First-principles data

compound  case  method  remark  result
NF3 adsorbed on bare Ti(0001)  coverage 0.84 per nm², intact  r2SCAN+rVV10  the slab's magnetism is unchecked; the slab's magnetism is probably much exaggerated; at best metastable, as a reacted form is lower in r2SCAN+rVV10  adsorbate-induced work-function shift, Δφ -0.12 eV; size of the Hirshfeld-partitioned spin moment on the adsorbed species 0.22 μ_B
AlClI adsorbed on Al-terminated θ-CuAl2(001)  -  rev-vdW-DF2  -  adsorbate-induced work function change, one adsorbate per 1.46 nm² 0.56 eV; wavenumber of the stiffest harmonic adsorbate mode 484 cm⁻¹
Al(C₂H₅)(C5H7O2) at the Al/Sc-terminated Al₃Sc (111) surface  acac: acetylacetonate  rev-vdW-DF2  -  adsorbate-induced work function change, one adsorbate per 2.03 nm² -0.43 eV; wavenumber of the stiffest harmonic adsorbate mode 3063 cm⁻¹